- Lu2Mn12P7 (P-6), (10-10) surface: PET-MAD, on structures that it relaxed and DFT didn't (remark: on the Mn2P side of (10−10), with the saddle 1.02 eV below the gas) dissociative adsorption barrier of gas-phase H2 (MLIP, on MLIP-relaxed structures) 0.00 eV
- Ba5Ir2 (C2/c): r2SCAN, for its lowest face E_surf 0.28 J/m², workfunction ϕ 2.43 eV
- rhombohedral Cd5TeSe4 (R3m): r2SCAN+rVV10 mean atomic volume 29.6 Å^3/atom
- orthorhombic RbErZnTe3 (Cmcm): the study of doping limits (r2SCAN+rVV10, against HSE06's band edges) n-type doping limit below the conduction band minimum 0.42 eV, p-type dopability limit above the valence band edge -0.43 eV
- Pd2ZrGa (Fm-3m), (311) surface: r2SCAN meta-GGA surface energy γ 1.65 J/m²
- orthorhombic Y2Cu2Sn (Cmmm): r2SCAN meta-GGA mean energy for a set of vacant lattice sites 1.53 eV
- trigonal Ba7Nb4MoO20 (P-3m1): HSE06 hybrid DFT calculated energy gap 3.58 eV
- monoclinic Mg2Ge2As3P (C2): HSE06 hybrid DFT hole Fermi surface complexity factor (HSE06) 0.9, HSE06 hole effective mass along the lightest direction 0.24 m_e, HSE06-calculated hole mass mh along the highest-mass direction 0.54 m_e, smallest HSE06-calculated vertical energy distance from the hole band to the next band near the VB edge 0.15 eV, assured hole Fermi surface complexity factor (HSE06) 0.9, assured valence-band density of states effective mass at the HSE06 level 0.35 m_e
- chalcopyrite BeSnP2, Li replacing Be (Li_Be): r2SCAN, against HSE06's band edges distance of the deepest charge transition level from the closer band edge 0.07 eV, dopant acceptor level above the VBM 0.07 eV
- orthorhombic Zr3TaSi2(010) (Fmm2): r2SCAN meta-GGA surface energy γ 2.51 J/m²
- rhombohedral Hf2ZrN2(01-15) (R-3m): the study of adsorption in BEEF-vdW (on RPBE's structures) BEEF-vdW ensemble uncertainty in the O adsorption energy 0.38 eV
- trigonal LaAl2Si2 (P-3m1): r2SCAN meta-GGA total magnetic moment per atom 0.00 μ_B/atom